At the r2SCAN+rVV10 with HSE06 band edges level, Nb_Al in In3AlAs4 (No. 215) (ordered phase of the alloy) (remark: spin-orbit coupling matters here, and is left out; less sure for a partly filled d or f shell) shows a transition level above valence band (+1/0) of 0.57 eV and a transition level below conduction band (+1/0) of 0.47 eV. According to DD-r2SCAN, interstitial C next to interstitial H in 4H-SiC (P63mc) (net spin 1 μB at charge 0 and 0 μB at charge -1, in a metastable form at charge -1) has a transition level above valence band (0/-1) of 2.92 eV and a transition level below conduction band (0/-1) of 0.58 eV. According to DD-r2SCAN, Ge on Hf's site in HfZrO4 (Pc) (net spin 0 μB at charge 0 and 1 μB at charge -1) (remark: one charge is never the lowest (negative U)) has a transition level above valence band (0/-1) of 4.56 eV and a transition level below conduction band (0/-1) of 1.77 eV. At the hybrid DFT (HSE06) level, vanadium (V, which isn't a vacancy) on Bi's site in rhombohedral Bi2Te3 (R-3m) (remark: spin-orbit coupling matters here, and is left out; less sure for a partly filled d or f shell; this method missed its lab check) shows a transition level above valence band (0/-1) of 0.16 eV and a transition level below conduction band (0/-1) of 0.70 eV. According to hybrid DFT (HSE06), I_Se in 2H-MoSe2 (No. 194) (remark: not converged with the cell's size; a charge may not be stable; this method missed its lab check) has a transition level above valence band (0/-1) of 1.36 eV and a transition level below conduction band (0/-1) of 0.05 eV. At the DD-r2SCAN level, Sr on Hf's site in HfO2 (Pca21) (net spin 0 μB at charge 0 and 1 μB at charge -1) (remark: one charge is never the lowest (negative U)) shows a transition level above valence band (0/-1) of 1.52 eV and a transition level below conduction band (0/-1) of 5.36 eV. According to r2SCAN with HSE06 band edges + a hydrogenic model with r2SCAN's band mass, C on As's site in Ga7AlAs8 (F-43m) (an ordered alloy, on the 16e site with 1 Al + 3 Ga neighbours at a mean 2.45 Å) (remark: spin-orbit coupling matters here, and is left out; this method missed its lab check) has a transition level above valence band (0/-1) of 0.04 eV and a transition level below conduction band (0/-1) of 1.45 eV. At the HISS level, Re_Al in corundum (Al2O3) (total spin moment of 3 μB in the +1 charge state and 2 μB in the 0 charge state) (remark: this method missed its lab check) shows a transition level above valence band (+1/0) of 5.34 eV and a transition level below conduction band (+1/0) of 4.11 eV.